Computed values

* Ga3AlBSb5 (space group R3m): PBEsol heat of formation 0.1 eV/atom
* rhombohedral ordered PbCdS₁.₅Se₀.₅ (space group R3m), keeping the Pb₂Zn₂S₃Se lattice: r2SCAN (remark: doubtful) effective mass of electrons 0.26 m0